formula  space group  theory  remark  enthalpy of formation [eV atom⁻¹]
Pb₂AsI  R3̄m, no. 166  HSE06  doubtful: it includes the strain energy of another functional's geometry  -0.4
HfTiS₂Se₂  P3m1, no. 156  LDA  -  -1.4
Zn₂TiSe₂S₂  Fmm2, no. 42  rVV10  doubtful: it includes the strain energy of another functional's geometry  -0.9
TlInF2  Imma  r2SCAN+rVV10+SOC  -  -1.8
Ca₂Mg₃Al  R3̄m, no. 166  r2SCAN+D4  -  -0.1
HfTiSi  I4/mmm, no. 139  HSE06  -  -0.8
AuGaSe2  I-42d  LDA  doubtful: it includes the strain energy of another functional's geometry  -0.3
MgIr₂In  Fm3̄m, no. 225  TM  -  -0.3
NiPtCuAl  Pmmm  OFR2  -  -0.6
CaCu₅  F4̄3m, no. 216  r2SCAN  -  0.0
MgGe₂  R3̄m, no. 166  MS1  -  0.0
Ti₃In  Pm3̄m, no. 221  PBEsol  -  -0.2
LiK2Rb2F5  C2/m  PET-MAD-S 1.6+D3(BJ) (machine-learned potential)  -  -2.9
Sr₂BaAl  P4mm, no. 99  LDA  -  -0.1
Zr3Ga5  Pmmm  r2SCAN+SOC  -  -0.6
HgAsP  R3m  PBEsol  -  0.1